Simulation summary

Within DFT (r2SCAN), L12 Ni3Si ([110]–[001] shear strain: +3.6%) is found to have an electronic density of states near the Fermi level (within about 0.2 eV) of 0.548 states/eV per atom, a mean Fermi velocity ⟨vF⟩ of 1.579 10⁵ m/s, a strain energy of 6.332 meV atom⁻¹ and a shear stress of 5.397 GPa.
monoclinic TaPt2S3Se3 (space group Cm, #8) (+1.2% biaxial strain parallel to (100)) was studied in HSE06+D3(BJ), where its electronic density of states near the Fermi level (within about 0.2 eV) equals 0.308 states/eV per atom.
rhombohedral Ca2Co3Au (space group R-3m, #166) was studied in r²SCAN+rVV10, where its electronic density of states near the Fermi level (within about 0.2 eV) equals 0.605 states/eV per atom, its spin polarisation of the electronic states near the Fermi level equals -59.54 %, its modulus of rigidity (Hill average) equals 42.51 GPa, its E_VRH equals 109.3 GPa, its elastic constant C11 equals 158.0 GPa and its elastic constant C12 equals 66.15 GPa.
Within DFT (PBEsol), orthorhombic ordered Hf1.5Ti0.5Fe (space group Amm2, #38) is found to have an electronic density of states near the Fermi level (within about 0.2 eV) of 1.193 states/eV per atom, a spin polarisation of the electronic states near the Fermi level of -7.50 % and a max. atomic spin moment ms of 0.380 μB.